Simulation summary

GGA-PBE predicts that W2NiBP2 in C2/m has a cell length a of 12.45 Å, a lattice parameter b of 3.216 Å, a unit-cell parameter c of 8.151 Å and a lattice parameter β (conventional cell) of 104.2 deg.